First-principles data

| compound | case | theory | remark | binding energy per atom against isolated adatoms (positive if bound) [eV] | energy to detach one atom as an isolated adatom [eV] | binding energy per atom against free atoms (positive if bound) [eV] | energy to split into adsorbed clusters of 3 and 2 atoms [eV] |
|---|---|---|---|---|---|---|---|
| Sn_5 on Si(111) terminated with 1 ML CH3, counted as one CH3 per top Si atom | most stable structure located, not reacted with the substrate | r²SCAN+rVV10 | this method missed its lab check | 2.15 | 2.80 | 2.57 | 3.99 |